Computed values

According to HSE06, a neutral missing O atom in spinel manganese dioxide (24 atoms per supercell) (remark: not the ground state) has a computed ε(lowest unoccupied) − ε(highest occupied) of 0.905 eV, a net spin magnetisation per cell of 24 μ_B and a largest atomic spin magnetic moment of 3.053 μ_B. According to r2SCAN, Ga replacing Zn (site 4 of 4) in HgZn2Te3 in Pm (substitution level 1/8) has a computed ε(lowest unoccupied) − ε(highest occupied) of 0.000 eV. At the CAM-B3LYP level, a neutral missing Al atom (site 1 of 2) in ScAl5N6 in P31m (36 atoms per supercell) shows a computed ε(lowest unoccupied) − ε(highest occupied) of 4.398 eV, a net spin magnetisation per cell of 3 μ_B and a largest atomic spin magnetic moment of 0.672 μ_B. At the PBEsol+D3(BJ) level, a neutral missing In atom (site 2 of 3) in In3Ga2Al2Sb7 in Cm (42 atoms per supercell) shows a computed ε(lowest unoccupied) − ε(highest occupied) of 0.000 eV.